Formula & Symmetry & Functional & Result \\
\hline
Pd2VTe6 & Pnnm, #58 & r2SCAN+rVV10 & electrons per atom (filled shells, Te 5p) 4.2; band centre from the Fermi level (filled shells, Te 5p) -3.22 eV \\
CaMgZn2O4 & I-42m, #121 & HSE06 & computed band gap 3.61 eV \\
Na5InBr6 & C2/m, #12 & r2SCAN+rVV10 & electrons per atom (filled shells, In 5s) 1.9; band centre from the valence band top (filled shells, In 5s) -2.32 eV; electrons per atom (filled shells, In 5p) 0.9; electrons per atom (filled shells, Br 4p) 5.7; band centre from the valence band top (filled shells, Br 4p) -2.59 eV \\
MoAl & Fd-3m, #227 & r2SCAN & energy of formation -0.23 eV/atom \\